Simulation summary

| compound | symmetry | functional | reflectance (450 nm) [%] | reflectance (550 nm) [%] | reflectance (633 nm) [%] | reflectance (650 nm) [%] |
|---|---|---|---|---|---|---|
| AgScGe | P6̄2m | r2SCAN meta-GGA | 50 | 51 | 49 | 49 |
| Zn₅Rh₆As | Immm | r2SCAN meta-GGA | 51 | 53 | 51 | 50 |
| Ag₃Pd₃Sc₂ | P6₃/mmc | r2SCAN meta-GGA | 55 | 59 | 57 | 57 |
| Cu₂Sr₂Ba | P4/mbm | r2SCAN meta-GGA | 51 | 59 | 59 | 59 |
| Sr2Mg3 | Cmce | r2SCAN meta-GGA | 61 | 71 | 77 | 78 |
| PtIrFeV | Pmmm | r2SCAN meta-GGA | 65 | 64 | 64 | 63 |
| Ga₂Ru₂La | I4/mmm | r2SCAN meta-GGA | 59 | 61 | 62 | 61 |
| MnRhPdZn | F-43m | r2SCAN meta-GGA | 53 | 55 | 55 | 55 |